We ran r²SCAN on an H atom (neighbours Zn at 1.69 Å (which has 4 O), In at 2.43 Å (4 O); nearest O at 2.27 and 2.60 Å) with the most spin in its sphere at interstitial H (charge 0; as H on metal; nearest metals Zn at 1.7 Å, In at 2.4 Å, Zn at 2.7 Å, Zn at 3.0 Å and Zn at 3.8 Å) in a-InGaZnO$_{4}$ at a low density of 5.53 g/cm³ (remark: a learned potential made the glass; the structure isn't a minimum in HSE06; this form is never the stable one in HSE06) and found that its N$_{s}$↑ − N$_{s}$↓ in the atom's PAW sphere is 0.215 electrons.